Calculated properties

Ru5FeSr18Na6O36 in #147 was studied in hybrid DFT (HSE06), where its theoretical band gap equals 2.7 eV.
natisite-type lithium titanium silicate was studied in DD-r2SCANH, where its theoretical band gap equals 6.9 eV.
PdGa24B7N32 in P1 was studied in hybrid DFT (HSE06), where its theoretical band gap equals 1.5 eV.
Ga2SiTe in #122 was studied in DD-RSH-CAM with spin-orbit coupling, where its theoretical band gap equals 1.3 eV.